- bare Cu(111) versus methylated amorphous SiO2 (a model of SiOCH), with 2.8 Si-CH3 and 1.4 OH per nm², initial uptake of tricarbonyl(1,3-cyclohexadiene)ruthenium after the inhibitor (dimethylamino)trimethylsilane (100 Pa; a layer with a one-molecule gap in each cell wherever it stays, which leaves SiOCH with none), partial pressure of the precursor: 10 Pa: transition-state theory on rev-vdW-DF2//r²SCAN+rVV10 (no better than guessing on published processes) (remark: this method missed its lab check on sticking probabilities; first steps on ideal surfaces, not a film's selectivity; one patch of a glass that a learned potential made; the limits are for a further step that takes 1 s or no time; the slab may have a lower form; this approach missed its lab check on selectivity) lower limit of log_10[R_uptake(Cu(111))/R_uptake(SiOCH)] at 150 °C 12.0, lower limit of log_10[R_uptake(Cu(111))/R_uptake(SiOCH)] at 250 °C 7.8, lower limit of log_10[R_uptake(Cu(111))/R_uptake(SiOCH)] at 350 °C 4.9, upper limit of log10(R_Cu(111)/R_SiOCH) for uptake at 150 °C 17.6, upper limit of log10(R_Cu(111)/R_SiOCH) for uptake at 250 °C 15.2, upper limit of log10(R_Cu(111)/R_SiOCH) for uptake at 350 °C 13.3